Compound & Space group & System & lab value & Theory & Remark & Result \\
\hline
HfMoS3Te & P3m1 & at 0.5 GPa & - & DFT (LDA) & - & density of states N(E) averaged over approximately E$_{F}$ ± 0.2 eV 0.655 states/eV per atom \\
ZrRuPdGa intermetallic & F$\bar{4}$3m & - & - & hybrid DFT (HSE06) & - & density of states N(E) averaged over approximately E$_{F}$ ± 0.2 eV 0.568 states/eV per atom; Fermi velocity averaged over the Fermi surface 4.803 10⁵ m/s \\
indium gallium aluminum phosphide InGa$_{2}$AlP$_{4}$ & Amm2 & - & - & PET-OMat-S (machine-learned potential) & - & volume 22.2 Å3/atom \\
magnesium cadmium zinc sulfide MgCd$_{2}$ZnS$_{4}$ & Pm & - & - & SevenNet-0 (machine-learned potential) & - & bulk modulus K 55 GPa \\
WMoSiGe$_{3}$ & Cm & ε = +1% along [100], all other strain components zero & - & MACE-MPA-0 (machine-learned potential) & - & lowest optical-branch frequency at the BZ center (negative for an imaginary mode) 119.7 cm⁻¹ \\
CuF3 & R-3c & +2.4% biaxial strain in the (10-10) plane & - & hybrid DFT (HSE06) & - & volume 12.3 Å3/atom \\
LiCdSeCl & R3m & on the lattice of LiMgSeCl & - & hybrid DFT (HSE06) & - & calculated direct band gap 2.638 eV \\
ordered PbSe$_{1.5}$S$_{0.5}$ & R$\bar{3}$m & - & - & rSCAN & - & calculated bandgap energy 0.00 eV \\
In2PbI4 & C2/m & - & - & DSH & - & calculated bandgap energy 2.56 eV \\
TaHfS3Se & No. 156 & same cell size and shape as VHfS3Se & - & rVV10 & without LO-TO splitting & maximum zone-center phonon frequency (no LO-TO splitting) 342 cm⁻¹ \\
LaPt intermetallic & Cmcm & - & band gap = 0 eV (a metal, no gap) & HISS & - & calculated bandgap energy 0.00 eV \\
NbNiGe & P63mc & on the lattice of ZrNiGe & - & MS-B86bl & - & calculated bandgap energy 0.00 eV \\
Nb$_{2}$PtNi intermetallic & I4/mmm & - & - & DFT (LDA) & - & formation energy -0.44 eV per atom \\
W$_{2}$Rh intermetallic & Fd$\bar{3}$m & - & - & rev-vdW-DF2 & - & lowest optical-branch frequency at the BZ center (negative for an imaginary mode) 44.88 cm⁻¹ \\
ordered Sn$_{0.4}$Si$_{0.6}$ & C2/m & - & - & DFT (r2SCAN) & - & lowest optical-branch frequency at the BZ center (negative for an imaginary mode) 64.99 cm⁻¹; directionally averaged lattice thermal conductivity κ$_{L}$ at 300 K 25.03 W m⁻¹ K⁻¹; isotropic average of the lattice thermal conductivity tensor at 300 K in the absence of isotopic disorder 26.70 W m⁻¹ K⁻¹ \\
pyrite platinum diphosphide & - & - & thermal conductivity = 0.26 W/(cm K) (polycrystal, 300 K, hot-pressed) & PET-MAD-S 1.6 (machine-learned potential) & - & directionally averaged lattice thermal conductivity κ$_{L}$ at 300 K 47.29 W m⁻¹ K⁻¹; isotropic average of the lattice thermal conductivity tensor at 300 K in the absence of isotopic disorder 48.75 W m⁻¹ K⁻¹ \\